Ti3Rh (Pm-3m) | RPA@r²SCAN | ΔHf -0.24 eV atom⁻¹
tetragonal AgZrHf (I4mm) | r²SCAN+SOC | ΔHf -0.11 eV atom⁻¹
MgO (P63/m) | r2SCAN | ΔHf -2.76 eV atom⁻¹ [measured: MgO (Fm-3m): formation enthalpy -601.6 kJ/mol (298 K, microcrystal)]
tetragonal La2Mg (I4/mmm) | vdW-DF3-opt2 | ΔHf -0.05 eV atom⁻¹